| compound | symmetry | case | functional | remark | result |
|---|---|---|---|---|---|
| TaP | I41md | -4.5% uniaxial strain along [100] | PBEsol | - | strain energy 27.67 meV atom⁻¹; longitudinal stress in uniaxial tension (+) or compression (−) -12.95 GPa |
| Li2SbNbO6 | R-3 | +2% uniaxial strain along [11-20], other dimensions held | PBE | doubtful: it includes the strain energy of another functional's geometry | strain energy -5.238 meV atom⁻¹ |